Simulation summary

TbMgZn [P-62m, no. 189]
functional: GGA-PBE
volume: 23.0 Å³ per atom

orthorhombic sodium tantalate [Pnma, no. 62]
functional: r2SCAN meta-GGA
shear modulus: 103.3 GPa
Young's modulus: 247 GPa

LiSrP [P-6m2, no. 187]
functional: HSEsol
formation energy: -1.01 eV per atom

CeRuAl [P-62m, no. 189]
functional: r2SCAN meta-GGA
formation energy: -0.57 eV per atom